We ran RPBE on Ru (space group #225) (tensile loading in the [100] direction, uniaxial stress state) (remark: past the first instability in r2SCAN) and found that its true stress at 22.5% elongation is 44.0 GPa, its true stress at 25% elongation is 43.8 GPa, its true stress at 27.5% elongation is 43.4 GPa and its true stress at 30% elongation is 42.8 GPa.
We ran r²SCAN + transition-state theory with a kT/h prefactor on V_N near the Si3N4/Si(001) interface (3.7 Å into the amorphous Si3N4 from interface 1, total charge +1, reaction: the N vacancy + H2 → 2 H on its cations) (remark: one path at one site in one model; a route with other bond changes is lower; not checked against measurements) and found that its log10 of the zero-point-energy-corrected forward reaction frequency in Hz (s⁻¹) at 125 °C is -10.8, its log10 of the zero-point-energy-corrected forward reaction frequency in Hz (s⁻¹) at 400 °C is -0.9, its log10 of the backward rate constant in s⁻¹, including ZPE correction, at 125 °C is -19.8 and its log10 of the backward rate constant in s⁻¹, including ZPE correction, at 400 °C is -6.2.
We ran rev-vdW-DF2 on CHCHCHCHCCH on N/Ti-terminated TiN(100) (remark: this method missed its lab check) and found that its formation energy w.r.t. CH4(g) + H2(g) is 8.65 eV.
When an S atom (in C2H5S; bonded to C, and to Hf of the surface; accepting an H bond from O) of reacted EtSH (split into C2H5S (on Hf) and H (on O)) on clean monoclinic HfO2(-111) slab (at a coverage of 0.76/nm²) is calculated with HSE06 ΔSCF on r²SCAN+rVV10 geometries (remark: its lab check passed, but had no case like this; other products may be lower), the S 2p3/2 core ionization energy (relative to the vacuum level of the surface with no adsorbate, calibrated using one experimental peak) is 166.50 eV.
When host Hf-O bond close to the interface of an amorphous HfO2 film on amorphous SiO2 (2.1 Å into the amorphous HfO2 from interface 1, total charge 0, reaction: among the atoms of Hf-O + NH3, a step that breaks Hf-O, Hf-O, Hf-O, Hf-O, Hf-O, Hf-O, Hf-O and N-H and forms Hf-O, Hf-N, Hf-O and O-H) is calculated with r²SCAN (remark: one path at one site in one model; a more direct path may be much lower; an end point may not be fully relaxed; more than one step, with one saddle converged; not checked against measurements), the forward reaction barrier is 2.55 eV and the back-reaction barrier, E_b,rev is 0.05 eV.
When one impact of a neutral 25 eV He atom on bare (100) face of W (incident along the normal, on a line that passes 1.29 Å from W at the top and 1.64 Å from W at the top, slab at 0 K, at the moment of the greatest force on the projectile) is calculated with r²SCAN molecular dynamics (remark: one trajectory, not a mean), the force on the incident particle is 59.3 eV/Å, the projectile–W nearest-neighbor distance is 1.10 Å, the projectile depth d below the host's uppermost atom (d < 0 above it) is 2.43 Å and the kinetic energy carried by the projectile is 4.70 eV.
When the reaction Si-CH3 + H2S → Si-SH + CH4 of one molecule with one Si-CH3 bond in organosilica glass (SiCOH) with Si:CH3 = 3:2 (model composition Si27C18O45H54) (single site chosen for a low-energy transition state: bond length 1.84 Å, Si under attack with 3 O and 1 C neighbors, departing C with 3 H and 1 Si neighbors and angles to the bond of 109°, 112° and 112°) is calculated with PBE0-D3(BJ) on r²SCAN+rVV10 geometries (remark: not checked against measurements; the glass is a bond-switching model), the pre-reactive complex energy relative to the separated reactants (free molecule and empty glass) is -0.27 eV.
When the etch step (*CH2)(*O)2SiF + H(g) → (*O)2SiHF + *CH2• (H• breaking the Si-C back bond, from the Si side; CH2 in place of one of the site's O neighbours) on α-cristobalite SiO2(101) with 4.9 ≡Si-OH per nm² (one OH per surface Si bearing it) (periodic surface cell, 1.63 nm² in area) is calculated with HSE06-D3(BJ)//r²SCAN+rVV10 (remark: not checked against measurements), the pre-reaction adsorption energy, negative for a bound state is -0.03 eV and the E(product) − E(separated reactants) is 0.50 eV.
We ran harmonic transition-state theory on r²SCAN+rVV10//rev-vdW-DF2 on the elementary step SiH2I* + * → SiHI* + H* on NiSi2(111) with Si termination (remark: the same calculation in rev-vdW-DF2 missed its lab check on barriers) and found that its log10 k_fwd (s⁻¹) at 200 °C is 4.6, its log10 k_fwd (s⁻¹) at 300 °C is 5.9, its log10 k_fwd (s⁻¹) at 400 °C is 6.8 and its log10 of the site-normalized backward rate constant in s⁻¹ at unit coverages, 300 °C is 6.3.
We ran BEEF-vdW on rescaled rev-vdW-DF2 geometries on B substituting for one Nb atom at a depth of 4.1 Å in Si-terminated NbSi2(10-12) (B moves off-site on relaxation) (remark: the same calculation in rev-vdW-DF2 missed its lab check on pure metals; metastable, as the impurity lies lower away from the site) and found that its E_form(B_Nb) with respect to BH3(g) − 3/2 H2(g) and solid Nb is 4.08 eV.
We ran HSE06 on an Al atom (bonded to 3 O at 1.83 to 1.87 Å and 1 Hf at 3.09 Å; 1.5 Å from the defect's centre; 1.1 Å into the amorphous Al2O3 from the interface) at an O vacancy (charge -2; 0.5 Å into the amorphous Al2O3 from the interface) in a stack of amorphous Al2O3 with an amorphous HfO2 overlayer (remark: one small model of the interface) and found that its IAO atomic charge of aluminum in the electronic ground state is 0.65 e.
When a neutral Ca atom interacting with a neutral Tl atom in vacuum (spin treatment: unrestricted, state: lowest found) is calculated with scalar-relativistic r²SCAN, the expectation value of S² at a separation of 1.3 Å is 0.76, the expectation value of S² at a separation of 1.4 Å is 3.76, the expectation value of S² at a separation of 1.5 Å is 3.76, the expectation value of S² at a separation of 1.6 Å is 3.76, the expectation value of S² at a separation of 1.8 Å is 3.76 and the expectation value of S² at a separation of 2 Å is 3.76.
When the reaction Ni(CH2CHCH2)(a) → Ni(CH2CHCH)(a) + H(a) on δ-Ni2Si(100), Ni termination, b < a < c axis convention is calculated with harmonic transition-state theory on r²SCAN+rVV10//rev-vdW-DF2 (remark: the same calculation in rev-vdW-DF2 missed its lab check on barriers), the log10 k_fwd (s⁻¹) at 200 °C is 5.7, the log10 k_fwd (s⁻¹) at 300 °C is 7.0, the log10 k_fwd (s⁻¹) at 400 °C is 7.9 and the log10 of the site-normalized backward rate constant in s⁻¹ at unit coverages, 300 °C is 10.4.
We ran r²SCAN on a Zn atom (bonded to 4 O; 3.68 Å from the defect) at interstitial H (charge -1; as H on metal; nearest metals Zn at 1.7 Å, Zn at 1.7 Å, In at 3.0 Å, In at 3.2 Å and Ga at 3.3 Å) in amorphous In-Ga-Zn-O (In:Ga:Zn = 3:1:2) (remark: not checked against measurements; a learned potential made the glass; the structure isn't a minimum in HSE06; usually not the lowest form at this charge; includes a lasting rearrangement of the glass; without the cell's charged background, about 0.2 eV higher per unit of positive charge; with the core hole its sign may differ) and found that its initial-state Zn 1s core-level shift (CLS) from the mean Zn binding energy in the defect-free film is -0.40 eV and its initial-state ΔBE(Zn 1s) vs. the same atom without the defect is -0.06 eV.
We ran DD-PBE0 on N on O's site in amorphous In-Ga-Zn oxide (In:Ga:Zn = 2:1:2) (at an O site originally bonded to Zn at 1.98 Å, In at 2.08 Å, In at 2.09 Å) (remark: a learned potential made the glass; not checked against measurements, and a related check on crystals missed; a single hole may be bound too weakly; one site in one model) and found that its effective electron–electron correlation energy U is 0.40 eV.
When wurtzite GaN alloyed with Sc at 25% of the cation sites (0 GPa, one Ga36Sc12N48 quasirandom supercell, lowest of the unconstrained ferroelectric switching paths found, 48 formula units) is calculated with HSE06 on r²SCAN+rVV10 geometries (remark: not checked against measurements), the ferroelectric switching barrier is 88.1 meV per formula unit.
We ran r²SCAN+rVV10 on gadolinium-doped Hf0.5Zr0.5O2 in the polar Pca2_1 phase, Gd on 6.25% of cation sites with compensating V_O on 1.56% of O sites (ε = -3% (biaxial), (111) film, Hf15Zr15Gd2O63 SQS supercell, uniform P reversal, oxygen moving across the cation planes via a Pbcm structure) (remark: not checked against measurements) and found that its ferroelectric switching barrier is 108.6 meV per formula unit, its end-point energy difference of the switching path (final minus initial) at fixed dopant arrangement is 9.6 meV per formula unit, its P_sp (half the switching charge along c) is 61.9 μC/cm² and its P_s along the film normal is 37.3 μC/cm².
When nitrogen on oxygen's site in a stack of monoclinic HfO2(010) sandwiched between TiN(001) electrodes with 3.7 more oxygen atoms per nm² (at interface 1, 2.1 Å away from the last atomic plane of the electrode, bonded to 2×Hf and 1×Ti, 9.4×10¹³ cm⁻²) is calculated with r²SCAN (remark: one site in one model), the number of electrons the electrode gains from the defect, from Bader analysis is -0.25, the minimum bond length at the N atom (N–Ti bond) is 1.84 Å and the nitrogen Bader charge is -1.63 e.
We ran rev-vdW-DF2 on PH2 adsorbed on Al/Ni-terminated NiAl(110) and found that its Bader net charge Q_ads is -0.30 e, its ΔΦ upon adsorption (1 adsorbate per 0.94 nm²) is -0.29 eV and its maximum harmonic vibrational wavenumber of the adsorbate is 2258 1/cm.
When the gas-phase electron-impact dissociative ionization Si(GeH3)Cl3 + e⁻ → GeH3⁺ + SiCl3 + 2e⁻ is calculated with CCSD(T)//ωB97X-D3(BJ) (remark: not checked against measurements), the thermodynamic energy threshold E_thr at 0 K is 11.17 eV.
When Mn on Zn's site at the coherent twin boundary on (111) in ZnSe (space group F-43m) (a rotation twin, charge 0) is calculated with HSE06 on r²SCAN geometries (remark: not checked against measurements), the E_seg at the site nearest the fault plane, negative for binding is -0.010 eV.
When an O atom (bonded to 1 In and 3 Zn at 1.95 to 2.06 Å) in low-density amorphous structure of InGaZnO4 at 4.75 grams per cubic centimetre (pristine structure from quench run 3) is calculated with HSE06 on r²SCAN geometries (remark: such values missed their lab check; a learned potential made the glass), the nuclear quadrupole coupling constant C_Q of ¹⁷O is -2.78 MHz.
When an O atom (of a hydroxyl; neighbours Ga at 1.83 Å (which has 4 O), Zn at 2.19 Å (3 O); H at 0.979 Å; 0.98 Å from the defect) at interstitial H (charge -1; as a hydroxyl; nearest metals Ga at 2.3 Å, Zn at 2.5 Å, Ga at 2.8 Å, Zn at 2.8 Å and Ga at 2.9 Å) in amorphous In-Ga-Zn oxide (In:Ga:Zn = 1:3:2) is calculated with r²SCAN (remark: not checked against measurements; a learned potential made the glass; metals trap two of the electrons, and in HSE06 such forms are almost never as stable as charge +1; without the cell's charged background, about 0.2 eV higher per unit of positive charge; with the core hole its sign may differ), the initial-state O 1s core-level shift (CLS) from the mean O binding energy in the defect-free film is 0.66 eV and the initial-state ΔBE(O 1s) vs. the same atom without the defect is 0.40 eV.
When anatase-phase TiO2 with 1 Ti replaced by Dy and 1 O replaced by F in a cell of 8 formula units (lowest-energy arrangement identified, unstressed, Cm, a ≤ b in the ideal anatase setting) is calculated with PBEsol (remark: the same calculation in PBEsol on the r2SCAN+rVV10 structure missed its lab check; the anatase cell is probably only metastable), the ε_∞ along a is 5.75, the ε_∞ along b is 6.24 and the high-frequency dielectric constant along c is 5.66.